[r²SCAN] K₂O₄U (I4/mmm, No. 139): volumetric mass density = 5.08 g/cm3, E_compound − E_competing phases = -65 meV/atom, cohesive energy of the solid = 5.50 eV per atom
[r2SCAN+rVV10] (111̄) Ag₃BiTe₄ surface (C2/m, No. 12) (remark: perhaps lowered by a distortion): E_surf = 0.38 J m-2
[r²SCAN] (100) MgNSc₃ surface (Pm3̄m, No. 221): E_surf = 1.27 J m-2
[r²SCAN] (110) CoGe₂Pd surface (Pmc2₁, No. 26): E_surf = 1.38 J m-2
[GGA-PBEsol] wolframite InO₄Ta (P2/c, No. 13): band gap temperature coefficient near 300 K at fixed lattice = -0.645 meV/K, ε∞ (PBEsol) = 4.90, static dielectric permittivity εs from the PBEsol functional = 18.4, ⟨ħω⟩ of the polar modes (PBEsol) = 73 meV
[RPBE] Al₅Co₆Fe (Cmmm, No. 65) (remark: on (010)): areal double-layer capacitance Cdl from DFT-RPBE = 17.3 μF/cm², PZC (RPBE) = -0.11 V
[r2SCAN+rVV10] CdSc₆Te₂ (P6̄2m, No. 189): heat of formation = -0.66 eV per atom
[r²SCAN] (110) antiperovskite CSnY₃ surface: work function Φ = 2.61 eV